First-principles data

Task: estimate the r²SCAN result for Zr segregated at the Σ7 (21-30)[0001] symmetric tilt grain boundary in hcp Ru (one impurity atom per 0.61 nm²) (remark: not checked against measurements; the host has moments that may be an artifact).
Answer: free-surface segregation energy from a substitutional site in bulk Ru (negative if bound) (solute at its most stable site on either fracture surface) -2.04 eV